DFT results

According to GAM, monoclinic CsRb3O4 (C2, no. 5) (remark: doubtful: it includes the strain energy of another functional's geometry) has an energy of mixing from CsO and RbO in the Cmce structure of 5.138 meV/atom.